DFT results

compound, case, theory, remark, result
bare (-111) surface of monoclinic ZrO2, "surface Zr atom (bonded to 6 O, and to O of the adsorbate; 1.4 Å below the adsorbate-free surface's top heavy atom; one of 2 alike) beside reacted EtCOOH (split into C3H5O2 (on Zr) and H (on O)), surface coverage 0.75 nm⁻²", PBEsol ΔSCF on r²SCAN+rVV10 geometries, "its lab check passed, but had no case like this; its calibration, in a metal, may not carry over; other products may be lower; less sure for a transition metal in a compound", "Zr 3d5/2 binding energy (referenced to the vacuum level of the adsorbate-free surface, calibrated to one measured line) 186.39 eV"
"InGaZnO4 (amorphous, 6.9 surface OH per nm²)", "Zr atom (in C7H11NZr; bonded to N and 5 C, and to 3 O of the surface) of the adsorbed product of the step O-H* + O-Zr(C5H5)(NMe2)2* → (O)2Zr(C5H5)(NMe2)* + HNMe2 (earlier: ZrCp(NMe2)3 binds at O-H and loses NMe2 as HNMe2), surface coverage 0.86 nm⁻²", r²SCAN ΔSCF on r²SCAN+rVV10 geometries, "its lab check passed, but had no case like this; one small patch, and a learned potential made the glass; the surface is metastable, as it has a lower form; its calibration, in a metal, may not carry over; the product may have lower forms; less sure for a transition metal in a compound", "Zr 3d5/2 binding energy (referenced to the vacuum level of the adsorbate-free surface, calibrated to one measured line) 186.26 eV"
bare Si(100) p(2×2) surface with tilted dimers, "Zr atom (bonded to 4 N, and to 2 Si of the surface) of intact adsorbed Zr(NEtMe)4, surface coverage 0.42 nm⁻²", r²SCAN ΔSCF on r²SCAN+rVV10 geometries, "its lab check passed, but had no case like this; partly dissociated, with a bond stretched by over 18%; its calibration, in a metal, may not carry over; less sure, as electrons probably drifted into a level that the hole pulls down; less sure for a transition metal in a compound", "Zr 3d5/2 binding energy (referenced to the vacuum level of the adsorbate-free surface, calibrated to one measured line) 185.90 eV"
α-cristobalite SiO2(101) with 4.9 F per nm², "Zr atom (bonded to 4 N, and to F of the surface) of intact adsorbed Zr(NMe2)4, coverage 0.61 per nm²", r²SCAN ΔSCF on r²SCAN+rVV10 geometries, "its lab check passed, but had no case like this; its calibration, in a metal, may not carry over; at best metastable, as a reacted form is lower; less sure for a transition metal in a compound", "Zr 3d5/2 binding energy (referenced to the vacuum level of the adsorbate-free surface, calibrated to one measured line) 186.42 eV"
"distorted, bare (100) slab of cubic TaN", "Zr atom (bonded to 4 Cl, and to N and 2 Ta of the surface) of intact adsorbed ZrCl4, surface coverage 0.65 nm⁻²", PBEsol ΔSCF on r²SCAN+rVV10 geometries, "its lab check passed, but had no case like this; the thin slab distorts; the surface is metastable, as it has a lower form; the slab is probably too thin, so it may be 0.4 eV off; its calibration, in a metal, may not carry over; less sure for a transition metal in a compound", "binding energy of the Zr 3d5/2 photoemission line (zero at the Fermi level, calibrated using one measured line) 179.87 eV"
"chlorinated α-Al2O3 (0001), terminal Cl at 5.1 nm⁻², bridging OH at 5.1 nm⁻²", "Zr atom (in C6H18N3Zr; bonded to 3 N, and to O and Cl of the surface) of the adsorbed product of the step O-H* + Zr(NMe2)4 → O-Zr(NMe2)3* + HNMe2, surface coverage 0.73 nm⁻²", r²SCAN ΔSCF on r²SCAN+rVV10 geometries, "its lab check passed, but had no case like this; its calibration, in a metal, may not carry over; the product may have lower forms; less sure for a transition metal in a compound", "Zr 3d5/2 binding energy (referenced to the vacuum level of the adsorbate-free surface, calibrated to one measured line) 188.57 eV"
"HfO2 (amorphous, 6.7 surface OH per nm²)", "Zr atom (in C9H17N2Zr; bonded to 2 N and 5 C, and to 2 O of the surface) of the adsorbed product of the step O-H* + ZrCp(NMe2)3 → O-Zr(C5H5)(NMe2)2* + HNMe2, surface coverage 0.84 nm⁻²", r²SCAN ΔSCF on r²SCAN+rVV10 geometries, "its lab check passed, but had no case like this; one small patch, and a learned potential made the glass; its calibration, in a metal, may not carry over; the product may have lower forms; less sure for a transition metal in a compound", "Zr 3d5/2 binding energy (referenced to the vacuum level of the adsorbate-free surface, calibrated to one measured line) 185.45 eV"